First-principles data

According to DFT (PBEsol), diffusion of Si atoms along the Σ5 (210) symmetric tilt grain boundary ([001] tilt axis) in bcc W (remark: the same calculation in r2SCAN missed its lab check; may depend on the cell's width) has an energy of substitutional Si paired with an W-site vacancy, relative to the lowest-energy Si state there of 1.44 eV.